{"compound": "amorphous germanium-antimony-selenium-sulfur (39 at.% Ge, 12 at.% Sb, 27 at.% Se and 22 at.% S)", "method": "r2SCAN with HSE06's shift", "remark": "a learned potential made the glass", "refractive index at 1550 nm": 3.506}
{"compound": "amorphous germanium-arsenic-tellurium (27 at.% Ge, 36 at.% As and 37 at.% Te)", "method": "r2SCAN with HSE06's shift", "remark": "a learned potential made the glass", "refractive index at 1550 nm": 4.353}
{"compound": "amorphous arsenic-antimony-tellurium-selenium (17 at.% As, 27 at.% Sb, 50 at.% Te and 6 at.% Se)", "method": "r2SCAN with HSE06's shift", "remark": "a learned potential made the glass", "refractive index at 1550 nm": 4.745}
{"compound": "amorphous germanium-arsenic-tellurium (8 at.% Ge, 39 at.% As and 53 at.% Te)", "method": "r2SCAN with HSE06's shift", "remark": "a learned potential made the glass", "refractive index at 1550 nm": 4.031}